Q: What does r2SCAN give for rhombohedral Ca2Cu2Ge2Sr (space group R-3m)?
A: The C11 is 108 GPa, the C12 is 23.8 GPa, the C13 is 27.3 GPa, the C33 is 37.4 GPa, the C44 is 28.7 GPa and the C14 is 3.0 GPa.

Q: What does HSE06 give for VSb3(PO4)6 (space group R3)?
A: The maximum magnitude of the atomic-sphere moment μ(V) is 1.56 Bohr magnetons.